Calculated properties

crystal	space group	functional	computed band gap [eV]
Li6MnO4	P4_2/nmc	HSE06	4.14